First-principles data

tetragonal MgN5Zr4 (No. 87), face: (3 1 0), rich: N
functional: PBEsol
E_surf of the energetically preferred (310) termination in the N-rich limit: 1.54 J m-2